DFT results

With DFT-r2SCAN, we obtain for an O atom (neighbours Ga at 1.82 Å (which has 4 O), Zn at 1.88 Å (4 O), Zn at 2.14 Å (4 O), In at 2.26 Å (5 O); 2.81 Å from the defect) at an O vacancy holding two H (charge 0; as two H on metals; the missing O was bonded to 2 In and 1 Ga; nearest metals Ga at 1.8 Å, In at 2.3 Å, Zn at 2.8 Å, In at 2.9 Å and Zn at 3.5 Å) in amorphous InGaZnO4 cooled from the melt at 270 K/ps (remark: not checked against measurements; a learned potential made the glass; includes a lasting rearrangement of the glass; with the core hole its sign may differ) an initial-state O 1s binding energy relative to the average for oxygen in the defect-free film of 0.34 eV and a defect-induced initial-state shift in the O 1s binding energy of the same atom of -0.51 eV.